BaHgCr2O8 (space group R-3, #148) | r2SCAN meta-GGA | electron band mass 3.90 m_e
Pd2PtZn9 (space group P-1) | r2SCAN meta-GGA | plasma energy 5.51 eV | √⟨v_F²⟩ 8.95 ×10⁵ m/s | figure of merit ρ_0λ 15.5 ×10⁻¹⁶ Ω m² | ω_p,min 4.95 eV | highest plasma frequency ω_p in any direction 6.22 eV | ρλ product along the best axis 12.5 ×10⁻¹⁶ Ω m²
MgNiGe (space group I4/mmm, #139) | r2SCAN meta-GGA | plasma energy 4.63 eV | √⟨v_F²⟩ 4.64 ×10⁵ m/s | figure of merit ρ_0λ 13.2 ×10⁻¹⁶ Ω m² | ω_p,min 2.72 eV | highest plasma frequency ω_p in any direction 5.33 eV | ρλ product along the best axis 10.0 ×10⁻¹⁶ Ω m²
MnFeCo2Ir2Ga2 (space group P-4m2) | r2SCAN meta-GGA (remark: metallic, and in good metals electrons carry most of the heat) | B/G ratio 2.37 | speed of longitudinal sound waves 5.20 km s⁻¹ | v_t 2.70 km s⁻¹ | average elastic wave velocity v_m 3.02 km s⁻¹ | Debye temperature θ_D 385 K | theoretical minimum κ_L 1.1 W/(m K)
La4SbAs2S (space group Imma, #74) | r²SCAN+rVV10 | number of electrons in occupied 5d states per La atom 2.0 | number of electrons in occupied 4f states per La atom 0.2 | DOS-weighted average of E − E_F over occupied La 4f states -2.09 eV | number of electrons in occupied 5s states per Sb atom 1.4 | DOS-weighted average of E − E_F over occupied Sb 5s states -9.03 eV | number of electrons in occupied 5p states per Sb atom 3.7
Pb2IBrF2 (space group P4mm) | r²SCAN+rVV10 | closest Pb–F contact distance 2.52 Å | closest Pb–Br contact distance 3.18 Å | closest Pb–I contact distance 3.36 Å
K2RuO4 (space group Pnma, #62) | r2SCAN meta-GGA | ρ_calc 3.22 g/cm³
Ca2Pt4Ge3As (space group P-4m2, #115) | r2SCAN meta-GGA | bare intraband plasma frequency ħω_p 4.59 eV | lowest bare plasma energy over all polarisations 2.41 eV | position of the lowest plasmon resonance 15.31 eV | plasmonic figure of merit −ε′/ε″ at 633 nm 0.68 | absorptance averaged over the solar spectrum in the opaque limit 37 % | visible light transmission (VLT) through a 10 nm film 38 %